Simulation summary

Within DFT (r2SCAN), a N dopant on a Ga site (next to 2 Ge) in Ga13Ge2 in R-3m, rhombohedral (1 of 26 replaced) is found to have a lattice constant a of 8.278 Å, a lattice constant c of 17.49 Å, a mean distance from the doped site to its 2 nearest neighbours of 1.759 Å and a change in volume per atom of -0.840 %.
Na in P6_3/mmc, hexagonal was studied in DFT-PBEsol, where its lattice constant a equals 3.716 Å, its lattice constant c equals 6.075 Å, its density equals 1.051 g/cm³, its mean distance to the nearest neighbour equals 3.716 Å and its mean distance from Na to its 12 nearest neighbours equals 3.717 Å. In the lab, it shows a = 3.767, c = 6.154 Å (α) and a density of 1.0095 g/cm³ (hcp, 5 K).
IrPdGe in P4/nmm was studied in DFT-PBEsol, where its lattice constant a equals 3.833 Å and its lattice constant c equals 6.274 Å.
A Cl dopant on an O site (2-fold site) in alpha-BiNbO4 (1 of 32 replaced) was studied in DFT-PBE, where its lattice constant a equals 5.911 Å, its lattice constant b equals 11.83 Å, its lattice constant c equals 5.216 Å, its mean distance from the doped site to its nearest neighbour equals 2.570 Å and its change in volume per atom equals 4.460 %.
Within DFT-PBE, gupeiite (Fe3Si) is found to have a lattice constant a of 5.605 Å, a density of 7.377 g/cm³, a mean distance to the nearest neighbour of 2.427 Å and a shortest distance between two atoms of 2.427 Å. When it is measured, a = 5.655 Å (BiF3 type (D03)) and the density is 7.191 g/cm³ (single crystal, 293 K).
argutite (GeO2) was studied in DFT-PBEsol, where its lattice constant a equals 4.435 Å and its lattice constant c equals 2.893 Å. Measurements on GeO2 (P42/mnm) find a = 4.395, c = 2.852 Å (argutite (tetragonal)).
An As dopant on a Si site (next to 3 Ge and 1 Si) in ordered Ge0.4Si0.6 in P-1, triclinic (1 of 18 replaced) was studied in DFT-PBEsol, where its lattice constant a equals 3.924 Å, its lattice constant b equals 5.509 Å, its lattice constant c equals 10.38 Å, its mean distance from the doped site to its 4 nearest neighbours equals 2.475 Å and its change in volume per atom equals 0.330 %.
Within DFT-PBEsol, a (10-11)-cut slab of Te (≈10-Å-thick layer) is found to have a lattice constant a of 4.323 Å, a lattice constant b of 14.06 Å, a mean distance to the nearest neighbour of 2.887 Å and a height between the outermost atoms of 6.058 Å.
δ-MoN in P6_3mc, hexagonal was studied in DFT-PBEsol, where its lattice constant a equals 5.682 Å and its lattice constant c equals 5.631 Å. In experiments on it, a = 5.725, c = 5.608 Å (hexagonal, N superlattice).
Within DFT-PBEsol, a Ge dopant on an Al site (next to 2 P and 2 Sb) in Ga3Al3P4Sb2 in Pmm2, orthorhombic (dopant: Ge, 16.7%) is found to have a lattice constant a of 3.996 Å, a lattice constant b of 12.15 Å, a lattice constant c of 5.659 Å, a mean distance from the doped site to its 4 nearest neighbours of 2.547 Å and a change in volume per atom of 0.296 %.
N substituting for O (site 3 of 5) in TaNbO5 in Pm (5% N) was studied in DFT-PBEsol, where its lattice constant a equals 3.854 Å, its lattice constant b equals 3.861 Å, its lattice constant c equals 6.794 Å, its mean distance from the doped site to its 3 nearest neighbours equals 2.065 Å and its change in volume per atom equals 0.569 %.
A Nb dopant on a Zr site (site 1 of 2) in Mg3Zr3Tl2 in Amm2, orthorhombic (dopant: Nb, 16.7%) was studied in DFT (LDA), where its lattice constant a equals 4.806 Å, its lattice constant b equals 6.609 Å, its lattice constant c equals 10.42 Å, its mean distance from the doped site to its 12 nearest neighbours equals 3.083 Å and its change in volume per atom equals -1.672 %.
An In dopant on a Ge site (site 2 of 3) in ordered Ge0.3Si0.7 in Cm, monoclinic (dopant: In, 16.7%) was studied in DFT-PBE, where its lattice constant a equals 13.15 Å, its lattice constant b equals 3.902 Å, its lattice constant c equals 9.743 Å, its mean distance from the doped site to its 4 nearest neighbours equals 2.597 Å and its change in volume per atom equals 2.096 %.
monoclinic InSe was studied in PBE+D3(BJ), where its lattice constant a equals 11.89 Å, its lattice constant b equals 4.140 Å, its lattice constant c equals 4.502 Å, its density equals 6.212 g/cm³, its mean distance to the nearest neighbour equals 2.689 Å and its β of the conventional cell equals 110.8 °. As measured, InSe (phase not stated) has a density of 5.55 g/cm³.
Within PBE+D3(BJ), BiSbSeTe2 in R3m, rhombohedral (with +2.4% equibiaxial strain applied parallel to (0001)) is found to have a lattice constant a of 4.346 Å and a lattice constant c of 28.72 Å.
Within DFT-PBE, a Te dopant on a P site in skutterudite CoP3 (dopant: Te, 4.17%) is found to have a lattice constant a of 7.787 Å, a mean distance from the doped site to its 4 nearest neighbours of 2.454 Å and a change in volume per atom of 2.705 %.